| formula | symmetry | system | method | remark | result |
|---|---|---|---|---|---|
| IrPt | R-3m | lattice parameters set to IrRh values | r²SCAN | - | DOS near EF (about ±0.2 eV) 1.196 states/eV per atom; mean carrier speed at the Fermi energy 5.305 10⁵ m/s; direction-averaged Drude plasma frequency 8.961 eV; bare in-plane plasma frequency ωp,ab 8.754 eV; bare c-axis plasma frequency ωp,c 9.362 eV; ρ0λ averaged over transport directions 4.133 10⁻¹⁶ Ω m² |
| VRuO4 | Cmmm | lattice parameters set to TaRuO4 values | revTPSS | - | DOS near EF (about ±0.2 eV) 0.905 states/eV per atom; spin polarization P close to the Fermi level 8.18 %; maximum atom-resolved spin moment 0.752 μ_B |
| Pt2CuLi | Pmmm | on the lattice of Pt2CuZn | TM | - | DOS near EF (about ±0.2 eV) 0.732 states/eV per atom; mean carrier speed at the Fermi energy 3.940 10⁵ m/s |
| ZnAg | R-3m | on the lattice of AuAg | BEEF-vdW | - | DOS near EF (about ±0.2 eV) 0.308 states/eV per atom; mean carrier speed at the Fermi energy 11.82 10⁵ m/s |
| MgTiZnGa | Pmmm | - | r2SCAN+SOC | - | DOS near EF (about ±0.2 eV) 0.429 states/eV per atom; mean carrier speed at the Fermi energy 4.575 10⁵ m/s |
| Y2ZnGa | Amm2 | - | HSE | - | DOS near EF (about ±0.2 eV) 0.581 states/eV per atom; mean carrier speed at the Fermi energy 3.768 10⁵ m/s |
| InBSb2 | P-4m2 | -1.6% uniaxial strain along [001] | HSE | - | DOS near EF (about ±0.2 eV) 0.025 states/eV per atom |
| Ti3Cu3SiGe2 | P-62m | lattice parameters set to Sc3Cu3SiGe2 values | r2SCAN+D3(BJ) | - | DOS near EF (about ±0.2 eV) 0.862 states/eV per atom |
| Zr3C2N | P-3m1 | - | LDA | - | DOS near EF (about ±0.2 eV) 0.182 states/eV per atom |
| L12 CrPd3 | - | applied [110]–[001] shear of +6.75% | HSE | not the ground state | DOS near EF (about ±0.2 eV) 0.613 states/eV per atom; spin polarization P close to the Fermi level 44.79 %; maximum atom-resolved spin moment 3.668 μ_B; strain energy per atom -7.746 meV per atom; stress in shear 5.351 GPa |
| SnCSi | Imm2 | - | AM05 | - | DOS near EF (about ±0.2 eV) 0.208 states/eV per atom |
| Ir2Rh2Cu | Cm | pressurized to 10 GPa | GGA-PBEsol | - | DOS near EF (about ±0.2 eV) 0.930 states/eV per atom |
| TaNi5 | Cmmm | - | r²SCAN | - | DOS near EF (about ±0.2 eV) 0.795 states/eV per atom; isotropic shear modulus μ (Hill approximation) 98.40 GPa; polycrystalline Young's modulus (Hill) 258.9 GPa; Poisson's ratio (Hill) 0.315; speed of sound (longitudinal, polycrystalline) 5.651 km/s; transverse acoustic velocity vT in polycrystalline form 2.934 km/s |
| NiAuIn2 | R3m | - | AM05 | - | DOS near EF (about ±0.2 eV) 0.498 states/eV per atom; mean carrier speed at the Fermi energy 6.059 10⁵ m/s |
| Ti3TaIn2 | P-3m1 | - | optPBE-vdW | - | DOS near EF (about ±0.2 eV) 0.784 states/eV per atom |
| Nb4Mo3Ir | Pmmm | - | r²SCAN | - | DOS near EF (about ±0.2 eV) 0.575 states/eV per atom |
| CaLiAl | P-62m | on the lattice of CaMgAl | GGA-PBEsol | doubtful | DOS near EF (about ±0.2 eV) 1.001 states/eV per atom |
| Ti2NbTe2 | I4/mmm | - | r2SCAN+D3(BJ) | - | DOS near EF (about ±0.2 eV) 0.532 states/eV per atom; isotropic shear modulus μ (Hill approximation) 37.10 GPa; polycrystalline Young's modulus (Hill) 92.13 GPa; c11 173.9 GPa; c12 83.90 GPa; c13 13.19 GPa |
| dimolybdenum nitride | R-3m | - | r²SCAN | - | DOS near EF (about ±0.2 eV) 0.536 states/eV per atom; mean carrier speed at the Fermi energy 4.066 10⁵ m/s |
| SrCuIn2Ge | I4mm | lattice parameters set to SrAuIn2Ge values | r²SCAN | - | DOS near EF (about ±0.2 eV) 0.219 states/eV per atom |
| palladium diantimonide | Pnnm | - | LDA (VWN) | - | DOS near EF (about ±0.2 eV) 0.392 states/eV per atom |
| Ti4NbC4 | I4/m | - | HSE | - | DOS near EF (about ±0.2 eV) 0.316 states/eV per atom |
| TaPdCu | P-6m2 | lattice parameters set to TaNiCu values | r2SCAN+rVV10 | - | DOS near EF (about ±0.2 eV) 0.552 states/eV per atom; mean carrier speed at the Fermi energy 5.525 10⁵ m/s; direction-averaged Drude plasma frequency 6.668 eV; bare in-plane plasma frequency ωp,ab 6.062 eV; bare c-axis plasma frequency ωp,c 7.740 eV; ρ0λ averaged over transport directions 7.412 10⁻¹⁶ Ω m² |
| Sc2HfO2 | Immm | - | r²SCAN | - | DOS near EF (about ±0.2 eV) 0.502 states/eV per atom |
| La2TiTe | R-3m | on the lattice of La2IrTe | PBEsol+SOC | - | DOS near EF (about ±0.2 eV) 1.450 states/eV per atom; maximum atom-resolved spin moment 1.219 μ_B; magnitude of the largest atomic orbital magnetic moment 0.026 μ_B |
| Ag5In | P-62m | - | SG4 | - | DOS near EF (about ±0.2 eV) 0.280 states/eV per atom |
| Au4AgSn3 | Pmm2 | +1% [001] uniaxial strain | PBEsol+D3(BJ) | - | DOS near EF (about ±0.2 eV) 0.390 states/eV per atom |
| Ag3Cu | Pm-3m | - | vdW-DF3-opt1 | - | DOS near EF (about ±0.2 eV) 0.264 states/eV per atom |
| LaZnGe | P4/nmm | - | revTPSS | - | DOS near EF (about ±0.2 eV) 0.997 states/eV per atom |
| PtCu3 | Pm-3m | +1% uniaxial strain along [110] | r²SCAN | - | DOS near EF (about ±0.2 eV) 0.446 states/eV per atom; mean carrier speed at the Fermi energy 5.977 10⁵ m/s; strain energy per atom 0.638 meV per atom; uniaxial stress (+ tensile, − compressive) 1.658 GPa |
| Ta3Se | Pm-3n | - | GGA-PBEsol | - | DOS near EF (about ±0.2 eV) 0.514 states/eV per atom |
| YMoPb | P4/nmm | on the lattice of YMoGe | r2SCAN+rVV10 | - | DOS near EF (about ±0.2 eV) 0.782 states/eV per atom |